Calculated properties

Compound & System & Theory & Remark & Nuclear quadrupole coupling constant C_Q of ¹⁷O [MHz] \\
\hline
amorphous InGaZnO4 (cooled at 270 K/ps) & O atom (bonded to 1 In and 2 Ga; 2.63 Å from the defect) at an O vacancy holding one H (charge +1; as H on metal; the missing O was bonded to 2 In and 2 Ga; nearest metals Ga at 1.9 Å, In at 2.2 Å, Ga at 2.6 Å, In at 2.8 Å and In at 3.5 Å) & LAK on r²SCAN geometries & such values missed their lab check; a learned potential made the glass & 4.42 \\